[r2SCAN meta-GGA] LaPtAs in P63/mmc: unscreened free-electron (Drude) plasma energy = 1.96 eV, lowest principal unscreened plasma frequency = 1.24 eV, lowest plasmon frequency = 13.72 eV, fraction of incident sunlight absorbed by an opaque specimen = 55 %, light transmittance τv of a 10 nm layer = 33 %, hyperbolic bandwidth = 0.00 eV
[r²SCAN+U] SrMgVF₆ (strontium magnesium vanadium fluoride) in P3̄1c: hydrostatic pressure coefficient of the energy gap = 29.2 meV/GPa, calculated ∂Eg/∂(ln V) = -2.09 eV, calculated rate of change of the minimum vertical gap with the natural logarithm of volume = -2.09 eV, slope of ln(magnetic moment) vs. ln(volume) = 0.01, bulk modulus B = 71.4 GPa
[r²SCAN+rVV10] C14H11N5 in P-1: formation energy = 0.03 eV atom⁻¹
[HSE06 hybrid DFT] Na₂HfSe₃ (sodium hafnium selenide) in C2/m: calculated Eg^dir = 2.60 eV, calculated electronic band gap Eg with SOC included = 2.27 eV, calculated minimum direct band gap with spin-orbit coupling = 2.55 eV
[r²SCAN+U] SnVO(PO4) in P-1: dNN(P–O) = 1.53 angstrom, dNN(V–O) = 1.96 angstrom, dNN(Sn–O) = 2.13 angstrom
[r2SCAN meta-GGA] La₅Sn₂Si₂ (lanthanum tin silicide) in Cmce, 119Sn Mössbauer parameters: Sn Mössbauer shift δ (w.r.t. CaSnO₃ or SnO₂) = 1.98 mm/s, nuclear quadrupole splitting of Sn = -0.89 mm/s, EFG Vzz (Sn) = 10.5 ×10²¹ V/m², quadrupole asymmetry parameter for tin = 0.31
[r2SCAN meta-GGA] YScCr₂B₈ (yttrium scandium chromium boride) in Pmc2₁: DOS at EF = 0.041 per eV per atom
[r2SCAN meta-GGA] intermetallic Zr₁₂TaIn₃ in P4/mmm: 4d-projected local density of states at the Fermi level per eV per zirconium atom = 0.92, 5d-projected local density of states at the Fermi level per eV per tantalum atom = 1.05, 5s-projected local density of states at the Fermi level per eV per indium atom = 0.025, 5p-projected local density of states at the Fermi level per eV per indium atom = 0.27